Computed values

1. hexagonal Gd3Pd2Tl3 (space group P-62m): r²SCAN net magnetic moment μ 0.00 μ_B/atom
2. monoclinic Mg15ZnSn16As16P16 (space group C2): HSEsol net magnetic moment μ 0.00 μ_B/atom
3. tetragonal Li2CdTiO4 (space group I-42m): r²SCAN net magnetic moment μ 0.00 μ_B/atom
4. trigonal Ti2SnO6 (space group P-31m): r²SCAN net magnetic moment μ 0.00 μ_B/atom
5. C2H4O2SeS (space group Pc): r²SCAN+rVV10 net magnetic moment μ 0.00 μ_B/atom
6. cubic In3CrO6 (space group Ia-3): r²SCAN+U+rVV10 net magnetic moment μ 0.00 μ_B/atom
7. rhombohedral AISe (AgInSe2) (space group R-3m): r²SCAN+rVV10 net magnetic moment μ 0.00 μ_B/atom
8. tetragonal Bi7Ga16CrS32 (space group I4): r²SCAN (remark: the magnetic order is undecided) net magnetic moment μ 0.05 μ_B/atom
9. monoclinic PbCd24Be7O32 (space group Cm): HSE06 net magnetic moment μ 0.00 μ_B/atom
10. orthorhombic Zr3PtC (space group Cmcm): HSE06 net magnetic moment μ 0.00 μ_B/atom
11. orthorhombic Sc16Mo7TeO48 (space group Fmmm): r²SCANh net magnetic moment μ 0.00 μ_B/atom
12. monoclinic In15AlTe8S16 (space group Cm): HSEsol net magnetic moment μ 0.00 μ_B/atom